Crystal	Space group	Case	Method	Remark	Result
low quartz (SiO2)	-	Si-site vacancy, total magnetization (μB): 1 for q = -3, 0 for q = -4, metastable minimum for q = -3	HSE	an unsure charge correction; such values missed their lab check	relaxation energy in charge state -3, from the equilibrium geometry of charge state -4 0.98 eV; Huang–Rhys factor S for relaxation in charge state -3 from the geometry of charge state -4 18; effective mode energy in charge state -3, one-dimensional -3/-4 configuration coordinate 42 meV; relaxation energy in charge state -4, from the equilibrium geometry of charge state -3 1.36 eV; Huang–Rhys factor S for relaxation in charge state -4 from the geometry of charge state -3 25; effective mode energy in charge state -4, one-dimensional -3/-4 configuration coordinate 47 meV
beta-Ga2O3	-	Pt replacing Ga, Ga site type: 6 × O at mean 2.00 Å, spin polarization 0 μB at q = +1 and 1 μB at q = 0	r²SCAN	from an extrapolated curve; such values missed their lab check	relaxation energy in charge state 0, from the equilibrium geometry of charge state +1 1.33 eV; Huang–Rhys factor S for relaxation in charge state 0 from the geometry of charge state +1 30
4H-SiC	-	C-site vacancy, C_k site, net magnetic moment 0 μB when the charge is 0 and 1 μB when it is -1	HISS	one charge is never the lowest (negative U); such values missed their lab check	relaxation energy in charge state 0, from the equilibrium geometry of charge state -1 0.75 eV; Huang–Rhys factor S for relaxation in charge state 0 from the geometry of charge state -1 19; effective mode energy in charge state 0, one-dimensional 0/-1 configuration coordinate 35 meV; relaxation energy in charge state -1, from the equilibrium geometry of charge state 0 0.61 eV; Huang–Rhys factor S for relaxation in charge state -1 from the geometry of charge state 0 18; effective mode energy in charge state -1, one-dimensional 0/-1 configuration coordinate 30 meV
sapphire (Al2O3)	-	Os replacing Al, spin-polarized, total moment 2 μB at charge state +3 and 3 μB at charge state +2	HSE	such values missed their lab check	relaxation energy in charge state +3, from the equilibrium geometry of charge state +2 0.97 eV; Huang–Rhys factor S for relaxation in charge state +3 from the geometry of charge state +2 12; effective mode energy in charge state +3, one-dimensional +3/+2 configuration coordinate 66 meV; relaxation energy in charge state +2, from the equilibrium geometry of charge state +3 1.09 eV; Huang–Rhys factor S for relaxation in charge state +2 from the geometry of charge state +3 14; effective mode energy in charge state +2, one-dimensional +3/+2 configuration coordinate 69 meV
diamond cubic Si	Fd-3m	Au on Si's site next to interstitial H, net spin 1 μB at charge +1 and 2 μB at charge 0	DD-r²SCAN	the spin is unsure; such values missed their lab check	relaxation energy in charge state +1, from the equilibrium geometry of charge state 0 0.08 eV; Huang–Rhys factor S for relaxation in charge state +1 from the geometry of charge state 0 3.6; effective mode energy in charge state +1, one-dimensional +1/0 configuration coordinate 21 meV; relaxation energy in charge state 0, from the equilibrium geometry of charge state +1 0.08 eV; Huang–Rhys factor S for relaxation in charge state 0 from the geometry of charge state +1 4.0; effective mode energy in charge state 0, one-dimensional +1/0 configuration coordinate 21 meV
beta-Si3N4	-	interstitial H atom, total magnetization (μB): 0 for q = +1, 1 for q = 0, metastable minimum for q = +1	DD-r²SCAN	a lower electronic state was found; one charge is never the lowest (negative U); such values missed their lab check	relaxation energy in charge state +1, from the equilibrium geometry of charge state 0 4.49 eV
m-HfO2	-	Ir replacing Hf, spin-polarized, total moment 0 μB at charge state -1 and 1 μB at charge state -2	DD-r²SCAN	a lower electronic state was found; one charge is never the lowest (negative U); such values missed their lab check	relaxation energy in charge state -1, from the equilibrium geometry of charge state -2 3.31 eV; relaxation energy in charge state -2, from the equilibrium geometry of charge state -1 1.72 eV
monoclinic ZrO2	-	Co replacing Zr, spin-polarized, total moment 4 μB at charge state +1 and 5 μB at charge state 0	HISS	the same atoms are lower as another defect; the spin is unsure; such values missed their lab check	relaxation energy in charge state +1, from the equilibrium geometry of charge state 0 1.14 eV; Huang–Rhys factor S for relaxation in charge state +1 from the geometry of charge state 0 28; effective mode energy in charge state +1, one-dimensional +1/0 configuration coordinate 34 meV; relaxation energy in charge state 0, from the equilibrium geometry of charge state +1 1.55 eV; Huang–Rhys factor S for relaxation in charge state 0 from the geometry of charge state +1 35; effective mode energy in charge state 0, one-dimensional +1/0 configuration coordinate 40 meV
2H-AlN	-	vacancy–Be complex (V_Al–Be_Al), total magnetization (μB): 1 for q = +1, 0 for q = 0, metastable minimum for q = 0	HSE	the same atoms are lower as another defect; such values missed their lab check	relaxation energy in charge state +1, from the equilibrium geometry of charge state 0 0.66 eV; Huang–Rhys factor S for relaxation in charge state +1 from the geometry of charge state 0 10; effective mode energy in charge state +1, one-dimensional +1/0 configuration coordinate 54 meV; relaxation energy in charge state 0, from the equilibrium geometry of charge state +1 0.82 eV; Huang–Rhys factor S for relaxation in charge state 0 from the geometry of charge state +1 12; effective mode energy in charge state 0, one-dimensional +1/0 configuration coordinate 60 meV
wurtzite GaN	-	Sb replacing N, spin-polarized, total moment 1 μB at charge state +3 and 2 μB at charge state +2	HISS	the spin is unsure; a lower electronic state was found; such values missed their lab check	relaxation energy in charge state +3, from the equilibrium geometry of charge state +2 0.90 eV; relaxation energy in charge state +2, from the equilibrium geometry of charge state +3 2.20 eV
zinc-blende SiGe	-	interstitial vanadium atom, ordered-alloy cell, spin magnetization 2 μB with defect charge +1 and 1 μB with defect charge 0, defect charge +1 taken in a metastable atomic arrangement	DD-r²SCAN	the spin is unsure; such values missed their lab check	relaxation energy in charge state +1, from the equilibrium geometry of charge state 0 0.10 eV; Huang–Rhys factor S for relaxation in charge state +1 from the geometry of charge state 0 5.6; effective mode energy in charge state +1, one-dimensional +1/0 configuration coordinate 17 meV; relaxation energy in charge state 0, from the equilibrium geometry of charge state +1 0.10 eV; Huang–Rhys factor S for relaxation in charge state 0 from the geometry of charge state +1 5.2; effective mode energy in charge state 0, one-dimensional +1/0 configuration coordinate 19 meV
Ga1 In1 O4 Zn1	#10	P replacing O, ordered-cation cell, O site, neighbours 2 Ga + 2 Zn, d_avg = 2.03 Å, M = 0 μB (q = +1), M = 1 μB (q = 0), metastable at q = +1	HISS	one charge is never the lowest (negative U); from an extrapolated curve; such values missed their lab check	relaxation energy in charge state 0, from the equilibrium geometry of charge state +1 2.99 eV